r²SCAN gives the point defect Co_Fe in a sheet of YFeF6 (16.7% Co doping) an IP of 8.38 eV.
revTPSS gives monoclinic WAlSe4 (C2/m) a V/N of 21.1 A^3/atom.
rev-vdW-DF2 gives Sn2PtS4Se2 (Cm) a heat of formation of -0.46 eV atom⁻¹.
r²SCAN gives the point defect As_S (site 2 of 3) in monoclinic ordered CdS0.6Te0.4 (Cm) (1 out of 9) an a-axis lattice constant of 7.518 Å, a b lattice parameter of 4.338 Å, a c-axis lattice parameter of 18.10 Å, a mean distance between the dopant and its 4 nearest neighbours of 2.598 Å and a lattice volume change on a per-atom basis of 0.529 %.